Calculated properties

| Compound | Symmetry | System | Theory | Remark | Result |
|---|---|---|---|---|---|
| Ti(C6H6)2 adsorbed on N/Ti-terminated TiN(100) | - | - | detailed balance with unit sticking on rev-vdW-DF2 | this method missed its lab check on binding energies | log10 k_des (s⁻¹) at 200 °C 7.5; log10 k_des (s⁻¹) at 300 °C 9.1; log10 k_des (s⁻¹) at 400 °C 10.2 |
| one Ag atom replacing one Si atom 2.7 Å under the Si-terminated (011) face of IrSi | - | indices refer to a cell with b < a < c | RPBE on rescaled rev-vdW-DF2 geometries | the same calculation in rev-vdW-DF2 missed its lab check on pure metals; reference state: a whole plane shifted sideways, so it may depend on the slab's size | ΔE_seg (this site minus the equivalent site at 4.5 Å depth) 0.00 eV |
| *CHNH2 → *CNH2 + *H over Ru(0001) | - | - | RPBE//rev-vdW-DF2 | - | barrier height from the adsorbed reactant to the transition state 0.17 eV |
| gas-phase dissociative electron attachment e⁻ + Ti(NMe2)3 → Ti(NMe2)2 + NMe2⁻ | - | - | PBE0-D3(BJ)//ωB97X-D3(BJ) | not checked against measurements | thermodynamic energy threshold E_thr at 0 K 3.04 eV |
| zinc-blende GaP | F-43m | interstitial Ti | DFT-r2SCAN | the spin is unsure; a lower state may be missing | number of unpaired electrons per defect of charge +3 1; number of unpaired electrons per defect of charge +2 2; number of unpaired electrons per defect of charge +1 3; number of unpaired electrons per defect of charge 0 2; number of unpaired electrons per defect of charge -1 1; local magnetic moment on the Ti atom in charge state +3, within its PAW sphere 0.69 Bohr magnetons |
| solution-phase reaction H3PO4 + Si(OH)3(OHf(OH)3) = P(O)(OH)2(OHf(OH)3) + Si(OH)4 (forward direction, solvent: water) | - | undissociated species, c = 1 mol/L, pure H2O as implicit solvent only | PBE0-D3(BJ)/SMD//B3LYP-D4 | checked against only a few measurements | Gibbs free energy of reaction at 25 °C -11.7 kJ mol⁻¹ |
| Si | Fd-3m | recoiling Si atom, bonded to 4 Si, 144-atom cell at 0 K, kicked about 3° off [-1-1-1], 69° from pointing at a bonded neighbour, on a line that passes 2.0 Å from the Si atom 4.0 Å ahead | r2SCAN molecular dynamics | not checked against measurements; may be too low, as the damage wasn't relaxed | threshold displacement energy for any permanent damage 10.4 eV; threshold displacement energy for Frenkel pair formation (not necessarily involving the struck atom) 10.4 eV |
| amorphous In-Ga-Zn oxide (In:Ga:Zn = 5:1:3) | - | O atom (neighbours Ga at 1.83 Å (which has 3 O), In at 2.13 Å (5 O), In at 2.31 Å (5 O); 2.75 Å from the defect) at an O vacancy (charge +1; the missing O was bonded to 1 Ga and 2 Zn; nearest metals Ga at 1.8 Å, Zn at 2.0 Å, Zn at 2.2 Å, In at 2.9 Å and Ga at 3.4 Å) | LAK on r2SCAN geometries | a learned potential made the glass; this form is never the stable one in HSE06 | local s spin magnetization inside the PAW sphere 0.004 electrons; on-site p spin magnetisation within the PAW radius 0.057 electrons |
| NiAl | Pm-3m | Ni vacancy at the antiphase boundary on (110), with a shift of 1/2[1-11], after sliding sideways from the ideal structure | RPBE on r2SCAN geometries | not checked against measurements; the reference site may not be converged | segregation energy at the site closest to the fault plane (negative = bound) 0.352 eV; ΔE_seg (most favorable site near the fault, negative = segregation favored) -0.037 eV |
| Si0.5Ge0.5(100) with each Si–Ge dimer capped by OH at Si and H at Ge, alternating sides along the row | - | etch step (*Ge)(*GeH)(*Si)Si(OH) + HBr(g) → (*Ge)(*GeH)SiBr(OH) + *SiH (HBr breaking the Si-Si back bond), central Si, starting bonds to O/Si/Ge/Ge = 1.66/2.36/2.40/2.47 Å, dissociation of the 2.36 Å bond, 1.22 nm² per cell | rev-vdW-DF2//r2SCAN+rVV10 | not checked against measurements; one random arrangement of the alloy | binding energy of the reactant to the surface (negative if bound) -0.45 eV |
| amorphous In-Ga oxide (In:Ga = 2:1) | - | Ga atom (with a share of the trapped electrons; neighbours O at 1.84, 1.90 and 1.96 Å; nearest metal In at 2.68 Å; 4.01 Å from the defect) at interstitial H (charge -1; as a hydroxyl; nearest metals In at 2.5 Å, Ga at 2.5 Å, In at 2.6 Å, In at 2.6 Å and In at 2.9 Å) | LAK on r2SCAN geometries | such values missed their lab check; a learned potential made the glass; it may ionize in a larger cell; metals trap two of the electrons, and in HSE06 such forms are almost never as stable as charge +1; includes a lasting rearrangement of the glass; the sign means little, as η is near 1 | C_Q (e²qQ/h) of ⁷¹Ga -17.6 MHz; EFG asymmetry parameter η 0.80 |
| an isolated pair of neutral Ni and Ge atoms | - | lowest electronic state found, spin-unrestricted | scalar-relativistic r2SCAN | - | net number of unpaired spins at a separation of 0.6 Å 2; net number of unpaired spins at a separation of 0.7 Å 2; net number of unpaired spins at a separation of 0.8 Å 2; net number of unpaired spins at a separation of 0.9 Å 2; net number of unpaired spins at a separation of 1.1 Å 2; net number of unpaired spins at a separation of 1.2 Å 2 |
| gaseous AlH(SiH3)⁻ | - | singlet, anion of: hydrido(silyl)aluminium | ωB97X-D3(BJ) | - | center-to-ligand Al-H separation 1.683 Å; distance between Al and Si 2.555 Å; H–Al–Si angle 88 degrees |
| β-Si3N4(0001) substrate with reactive-site densities of 6.0 NH2/nm² and 6.0 NH/nm² | - | reaction N-Hf(C5H5)(NMe2)2* + NH3 → N-Hf(C5H5)(NH2)(NMe2)* + HNMe2 (co-reactant's ligand exchange; following N-H* + HfCp(NMe2)3 → N-Hf(C5H5)(NMe2)2* + HNMe2; the grafted Hf is bonded to one NH of the surface), surface supercell of 1.50 nm² | transition-state theory on HSE06-D3(BJ)//r2SCAN+rVV10 | r2SCAN+rVV10 missed its lab check on barriers | log10[k(300 °C)/s⁻¹], starting from the adsorbed state 5.3; log10[k(400 °C)/s⁻¹], starting from the adsorbed state 6.2 |
| [Al(OH)(H2O)5]²⁺(aq) | - | octahedral, spin multiplicity 1 | B3LYP-D4/C-PCM with no outer waters | - | O-H bond distance (most positive H) 0.972 Å; zero point energy EZP 368.6 kJ mol⁻¹; coordination number of the Al center 6 |
| tetragonal (P42/nmc) HfO2 with Cr on 12.5% of the cation sites and compensating vacancies on 3.12% of the O sites | - | stress-free, one quasi-random Hf28Cr4O62 cell | DFT-PBEsol | not checked against measurements; the tetragonal cell is distorted, and is tetragonal only on average | shortest axis of the pseudocubic unit cell 5.021 Å; second-longest pseudocubic lattice parameter 5.062 Å; maximum pseudocubic lattice parameter 5.107 Å |
| magnesium–gold neutral-atom pair in isolation | - | lowest-energy electronic solution found, head-on encounter, energy as ECM | scalar-relativistic LDA | not checked against measurements | apsis of the collision at 1000 eV 0.556 Å; apsis of the collision at 3000 eV 0.3846 Å |
| the gas-phase dissociation ScOBr → ScO + Br | - | - | ωB97M-V//ωB97X-D3(BJ) | not checked against measurements | BDE(0 K) 4.16 eV |
| Ti2AlC | P6_3/mmc, #194 | O diffusing interstitially, highest saddle point for diffusion in the (001) plane, O coordinated by 1 Al and 2 Ti | DFT-r2SCAN | - | d_min(O-Al) 1.80 Å; d_min(O-Ti) 1.98 Å; shortest distance from O to any Al site of the undistorted host lattice 1.59 Å; jump length of O 1.81 Å |
| amorphous oxide with a metal composition of In:Ga:Zn = 4:2:3 | - | O atom (neighbours Zn at 2.02 Å (which has 4 O), Zn at 2.05 Å (4 O), Zn at 2.11 Å (4 O), In at 2.13 Å (5 O); 2.62 Å from the defect) at an O vacancy (charge 0; the missing O was bonded to 2 In, 1 Ga and 1 Zn; nearest metals In at 1.7 Å, Zn at 1.9 Å, In at 2.5 Å, Ga at 2.6 Å and Zn at 3.5 Å) | HSE06 ΔSCF on r2SCAN geometries | not checked against measurements; a learned potential made the glass; it may ionize in a larger cell | O 1s chemical shift in binding energy, referenced to the average of all O sites in the defect-free film -0.54 eV |
| amorphous InGaZnO4 with a low mass density of 5.24 g cm⁻³ | - | O atom (bonded to 1 In and 2 Ga; 3.45 Å from the defect) at an O vacancy (charge 0; the missing O was bonded to 1 In and 2 Zn; nearest metals Zn at 1.6 Å, In at 1.8 Å, Zn at 2.1 Å, Zn at 3.8 Å and In at 4.0 Å) | DFT-r2SCAN | not checked against measurements; a learned potential made the glass; with the core hole its sign may differ | initial-state ΔBE(O 1s) vs. the O mean in the defect-free film -0.23 eV; initial-state ΔBE(O 1s) vs. the same atom without the defect -0.14 eV |
| formation of Ga(CH2)(CH3)2 and HCl from Ga(CH3)3 and a free Cl atom via gas-phase abstraction | - | - | transition-state theory with Eckart tunneling on r2SCAN-D4//ωB97X-D3(BJ) | overstated, as the saddle lies below the reactants; the pair may be trapped as a complex | log10 k at 100 °C (high-pressure limit, k in cm³ molecule⁻¹ s⁻¹) -9.4; log10 k at 200 °C (high-pressure limit, k in cm³ molecule⁻¹ s⁻¹) -9.3; log10 k at 300 °C (high-pressure limit, k in cm³ molecule⁻¹ s⁻¹) -9.3; log10 k at 400 °C (high-pressure limit, k in cm³ molecule⁻¹ s⁻¹) -9.2 |
| reaction GeH2(NH3)(g) + e⁻ → GeH(NH3)⁺(g) + H(g) + 2e⁻ | - | - | ωB97M-V//ωB97X-D3(BJ) | not checked against measurements | thermodynamic energy threshold E_thr at 0 K 9.25 eV |
| gaseous Si(nPr)(OMe) | - | name: methoxo(propyl)silicon | binary-encounter-Bethe (BEB) theory on Hartree-Fock orbitals with an ωB97M-V threshold | not checked against measurements | peak value of the total electron ionisation cross-section Q_ion 15.8 Å²; electron energy at which the ionization cross section peaks 73 eV |
| α-cristobalite SiO2(101) with 4.9 Si-CH3 per nm² | - | etch step (*O)3Si(CH3) + H2O(g) → (*O)3Si(OH) + CH4(g) (H2O replacing CH3), in-plane cell area of 1.63 nm² | transition-state theory on HSE06-D3(BJ)//r2SCAN+rVV10 with a CCSD(T) cluster correction | r2SCAN+rVV10 missed its lab check on barriers | log10 of the elementary-step rate per free surface site in s⁻¹ from the gas at p = 1 Torr and T = 25 °C -35.4; log10 of the elementary-step rate per free surface site in s⁻¹ from the gas at p = 1 Torr and T = 250 °C -19.4; log10 of the elementary-step rate per free surface site in s⁻¹ from the gas at p = 1 Torr and T = 600 °C -10.8; log base 10 of the per-second reaction rate constant of the adsorbed species at 25 °C -29.5; log base 10 of the per-second reaction rate constant of the adsorbed species at 250 °C -11.8 |
| amorphous TiO2 with 4.1 OH per nm² | - | reaction Ru(cymene)(chd) → Ru(cymene)* + chd (Ru(cymene)(chd) = (1,3-cyclohexadiene)(p-cymene)ruthenium), 1.46 nm² cell, gas at 10 Pa | transition-state theory on r2SCAN+rVV10 | this method missed its lab check on sticking probabilities; a higher saddle may lie on the way; a lower path may exist; a spin crossing wasn't calculated; one patch of a glass that a learned potential made; the saddle covers only part of the step; with estimated vibrations | log₁₀ of the net reaction rate per surface site (s⁻¹) at 150 °C, side reactions ignored -9.5; log₁₀ of the net reaction rate per surface site (s⁻¹) at 250 °C, side reactions ignored -7.6; log₁₀ of the net reaction rate per surface site (s⁻¹) at 350 °C, side reactions ignored -6.5; log₁₀ of the net reaction rate per surface site (s⁻¹) at 450 °C, side reactions ignored -5.8 |
| CH3CH(CH3)CH3 on CsCl-type RuSi(110) terminated by both Ru and Si | - | - | rev-vdW-DF2 | this method missed its lab check on binding energies | free energy of adsorption with harmonic vibrational contributions at 200 °C and 10 Pa 0.62 eV; free energy of adsorption with harmonic vibrational contributions at 300 °C and 10 Pa 0.84 eV; free energy of adsorption with harmonic vibrational contributions at 400 °C and 10 Pa 1.07 eV |
| RuAl | Pm-3m, #221 | step along [011] on the Al-terminated (100) surface, unreconstructed, one layer high, from the vicinal (5 -1 1) surface with terraces 10.5 Å wide, lowest-energy edge termination in PBEsol at midway chemical potentials, whose least coordinated atom is Al with 6 neighbours, stoichiometric, mean over the Ru atoms with 13 neighbours within 3.09 Å | DFT-PBEsol | - | outward displacement from the bulk position normal to the vicinal surface 0.05 Å; mean bond strain with respect to the bulk crystal -0.5 %; occupied d-band center relative to the Fermi level -2.30 eV |
| the gas-phase dissociation TaF5(PMe3)⁻ → TaF5⁻ + PMe3 | - | - | ωB97M-V//ωB97X-D3(BJ) | not checked against measurements | D(0 K) 0.70 eV |
| ferroelectric orthorhombic HfO2 | - | point defect H_i, at the lowest point of the migration energy curve | DFT-r2SCAN | a rival form or path lies close; not checked against measurements | min eig(Pij), elastic dipole tensor, q = +1, EF − E_VBM = 0 (positive for expansion) -1.9 eV; elastic dipole tensor, middle principal component, q = +1, EF at VBM, positive if the defect expands the lattice 3.4 eV; elastic dipole tensor, max. principal value (q = +1, EF at VBM, > 0 for expansion) 5.1 eV |
| indium zinc oxide (amorphous, 1 In per 3 Zn) | - | O atom (bonded to 4 Zn; 3.61 Å from the defect) at interstitial H (charge +1; as a hydroxyl; nearest metals Zn at 2.5 Å, Zn at 2.5 Å, Zn at 2.6 Å, Zn at 2.6 Å and Zn at 2.6 Å) | HSE06 on r2SCAN geometries | such values missed their lab check; a learned potential made the glass; includes a lasting rearrangement of the glass | NQCC C_Q for ¹⁷O -2.14 MHz |
| amorphous oxide with a metal composition of In:Ga:Zn = 1:3:6 | - | O atom (bonded to 1 In, 1 Ga and 1 Zn; 3.67 Å from the defect) at an O vacancy (charge 0; the missing O was bonded to 1 In, 1 Ga and 1 Zn; nearest metals Ga at 1.7 Å, In at 1.8 Å, Zn at 2.5 Å, Zn at 3.3 Å and Zn at 3.5 Å) | LAK on r2SCAN geometries | such values missed their lab check; a learned potential made the glass | NQCC C_Q for ¹⁷O 4.66 MHz |